crystal & functional & remark & log10 of the rate constant in cm³ molecule⁻¹ s⁻¹ (100 °C, high-pressure limit) & log10 of the rate constant in cm³ molecule⁻¹ s⁻¹ (200 °C, high-pressure limit) & log10 of the rate constant in cm³ molecule⁻¹ s⁻¹ (300 °C, high-pressure limit) & log10 of the rate constant in cm³ molecule⁻¹ s⁻¹ (400 °C, high-pressure limit) \\
\hline
gas-phase ligand-exchange reaction HfH3(CH3O) + AlH3 → HfH4 + AlH2(CH3O) & transition-state theory with Eckart tunneling on ωB97M-V//ωB97X-D3(BJ) & not checked against measurements; in ωB97M-V at 300 °C it's limited by the products' separation, so only an upper bound; overstated, as the saddle lies below the reactants; the pair may be trapped as a complex & -21.4 & -18.8 & -17.1 & -15.8 \\
WO2Cl2 + HBr → WO2BrCl + HCl (gas-phase protonolysis) & transition-state theory with Eckart tunneling on ωB97M-V//ωB97X-D3(BJ) & this method missed its lab check on rates & -21.8 & -20.0 & -18.8 & -18.0 \\
gas-phase protolysis YCp3 + HCl → YCp2Cl + CpH & transition-state theory with Eckart tunneling on PBE0-D3(BJ)//ωB97X-D3(BJ) & the same calculation in ωB97M-V missed its lab check on rates; overstated, as the saddle lies below the reactants & -10.6 & -11.0 & -11.2 & -11.4 \\
WClF5 + HCl → WCl2F4 + HF (gas-phase protonolysis) & transition-state theory with Eckart tunneling on PW6B95-D3(BJ)//ωB97X-D3(BJ) & the same calculation in ωB97M-V missed its lab check on rates & -27.8 & -24.7 & -22.6 & -21.2 \\
the gas-phase ligand exchange Ta(CH3)3Cl2 + GeH4 → TaH(CH3)2Cl2 + GeH3CH3 & transition-state theory with Eckart tunneling on CCSD(T)//ωB97X-D3(BJ) & not checked against measurements; its basis overbinds saddles with such heavy atoms, so the barrier is probably too low & -34.3 & -30.1 & -27.3 & -25.3 \\
MoO2(NH2)Cl + NH3 → MoO2(NH2)2 + HCl (gas-phase protonolysis) & transition-state theory with Eckart tunneling on ωB97M-V//ωB97X-D3(BJ) & this method missed its lab check on rates & -21.7 & -19.9 & -18.7 & -17.9 \\
W(NH2)3F3 + NH3 → W(NH2)4F2 + HF (gas-phase protonolysis) & transition-state theory with Eckart tunneling on CCSD(T)//ωB97X-D3(BJ) & the same calculation in ωB97M-V missed its lab check on rates; its basis overbinds saddles with such heavy atoms, so the barrier is probably too low & -26.3 & -23.6 & -21.9 & -20.6 \\
the gas-phase ligand exchange Ti(CH3)Cl3 + SiCl4 → TiCl4 + SiCl3CH3 & transition-state theory with Eckart tunneling on ωB97M-V//ωB97X-D3(BJ) & not checked against measurements & -37.8 & -33.2 & -30.2 & -28.0 \\
the gas-phase protolysis ReF6 + H2O2 → Re(OOH)F5 + HF & transition-state theory with Eckart tunneling on ωB97M-V//ωB97X-D3(BJ) & this method missed its lab check on rates; strong spin-orbit coupling is left out & -22.7 & -20.9 & -19.7 & -18.8 \\
gas-phase protolysis TaH2Cp2(OH) + H2O → TaHCp2(OH)2 + H2 & transition-state theory with Eckart tunneling on ωB97M-V//ωB97X-D3(BJ) & this method missed its lab check on rates; part of the path wasn't followed, so the barrier may be higher & -26.7 & -23.9 & -22.1 & -20.7 \\
NbH2F3 + H2 → NbH3F2 + HF (gas-phase protonolysis) & transition-state theory with Eckart tunneling on CCSD(T)//ωB97X-D3(BJ) & the same calculation in ωB97M-V missed its lab check on rates; its basis overbinds saddles with such heavy atoms, so the barrier is probably too low & -28.6 & -25.1 & -22.8 & -21.2 \\
gas-phase ligand exchange Al(CH3)2Cl + Si(CH3)3(N(CH3)2) → Al(N(CH3)2)(CH3)2 + SiCl(CH3)3 & transition-state theory with Eckart tunneling on ωB97M-V//ωB97X-D3(BJ) & not checked against measurements & -22.0 & -20.9 & -20.2 & -19.6 \\
B(CH3)(NH2)2 + NH3 → B(NH2)3 + CH4 (gas-phase protonolysis) & transition-state theory with Eckart tunneling on r2SCAN-D4//ωB97X-D3(BJ) & the same calculation in ωB97M-V missed its lab check on rates & -39.1 & -33.8 & -30.2 & -27.5 \\
gas-phase ligand-exchange reaction WOCl4 + In(CH3)3 → WO(CH3)Cl3 + In(CH3)2Cl & transition-state theory with Eckart tunneling on ωB97M-V//ωB97X-D3(BJ) & not checked against measurements; overstated, as the saddle lies below the reactants & -13.8 & -14.3 & -14.5 & -14.7 \\
gas-phase ligand-exchange reaction RuF5 + SiCl4 → RuClF4 + SiCl3F & transition-state theory with Eckart tunneling on r2SCAN-D4//ωB97X-D3(BJ) & not checked against measurements; overstated, as the saddle lies below the reactants & -10.2 & -11.1 & -11.8 & -12.2 \\
TaH2(CH3O)3 + H2 → TaH3(CH3O)2 + CH3OH (gas-phase protonolysis) & transition-state theory with Eckart tunneling on CCSD(T)//ωB97X-D3(BJ) & the same calculation in ωB97M-V missed its lab check on rates; its basis overbinds saddles with such heavy atoms, so the barrier is probably too low & -28.5 & -25.1 & -22.8 & -21.3 \\